HfSn$_3$S$_3$Se$_5$ (P3m1) was studied in HSE06+D3(BJ), where its calculated widest gap near the Fermi level equals 1.060 eV and its calculated gap between filled and empty levels equals 1.060 eV.